DFT results

Task: estimate the DFT-r2SCAN result for MnPd₃Cu₂ (P3̄m1).
Answer: μ_Mn 4.13 Bohr magnetons and μ_Cu 0.03 Bohr magnetons

Task: estimate the DFT-r2SCAN result for La₃Rh₂Sn₇ (Cmmm).
Answer: DOS(E_F) (with SOC) 0.51 per eV per atom

Q: What does DFT-r2SCAN give for Sc₂MgHf (R3̄m) (remark: metallic, and in good metals electrons carry most of the heat)?
A: The B/G is 1.70, the v_l is 4.61 km/s, the transverse wave speed c_T is 2.65 km/s, the mean sound velocity v_m is 2.94 km/s, the Debye temperature (Θ_D) is 305 K and the minimum lattice thermal conductivity is 0.67 W/m·K.

Q: What does DFT-r2SCAN give for Sc4ZnS2 (Cmcm)?
A: The plasma energy ħω_p is 2.53 eV, the √⟨v_F²⟩ is 2.51 ×10⁵ m/s, the ρ_0λ product is 21.2 ×10⁻¹⁶ Ω m², the minimum plasma energy ħω_p is 1.87 eV, the ω_p,max is 3.31 eV and the product of bulk resistivity and mean free path (ρ_0λ) along the optimal axis is 13.8 ×10⁻¹⁶ Ω m².